formula	symmetry	method	result
Ti₂AuAl	No. 123	r2SCAN	mean Bader charge (Ti) 1.08 e; mean Bader charge (Au) -2.48 e; mean Bader charge (Al) 0.32 e
La₂ScMg₃	No. 123	r2SCAN	mean Bader charge (La) 0.55 e; mean Bader charge (Sc) 0.82 e; mean Bader charge (Mg) -0.64 e